Q: What does r2SCAN+rVV10 give for the ordered Mg0.5Cd0.5Se(103) surface (I-42d)?
A: The E_surf is 0.68 J/m².

Task: estimate the r2SCAN meta-GGA result for GaAl2As3 (Cc).
Answer: V/N 22.9 Å^3/atom

Task: estimate the r2SCANh result for Cu8ScIn7Se8S8 (C2).
Answer: V/N 22.7 Å^3/atom

Task: estimate the r2SCANh result for ordered Ti3Sn0.75Ge0.25O8 (C2).
Answer: total magnetic moment per atom 0.00 μB per atom

Task: estimate the r2SCAN, against HSE06's band edges result for a Co interstitial defect (Co_i) in dysprosium(III) oxide (Dy2O3) (P-3m1) (remark: 4f levels left out).
Answer: donor ionization energy ΔE_D from the conduction band edge 0.70 eV, E_A − E_V 5.39 eV and deepest defect level measured from the nearest band edge 2.25 eV

Task: estimate the r2SCAN meta-GGA result for Zr5Sn3C (P63/mcm).
Answer: formation energy from the elements -0.77 eV/atom

Task: estimate the r2SCAN+rVV10 result for Te2SO7 (Pmn2_1).
Answer: total magnetic moment per atom 0.00 μB per atom

Task: estimate the r2SCAN meta-GGA result for Ba4Nb14O23 (Cmmm) (remark: +1.39 eV on another face).
Answer: ΔE(H*) − ΔE(OH*) computed with r2SCAN 0.56 eV